DFT results

Task: estimate the DFT-r2SCAN result for ordered AgCl₀.₅I₀.₂₅Br₀.₂₅ (Ama2, no. 40).
Answer: hole mass (harmonic mean over directions) 0.683 m_e and energy relative to the I-4 order 7.042 meV/atom

Task: estimate the DFT-r2SCAN result for ordered Cs₀.₅Rb₀.₅AuS₀.₅Se₀.₅ (Amm2, no. 38) (remark: doubtful).
Answer: hole mass (harmonic mean over directions) 0.397 m_e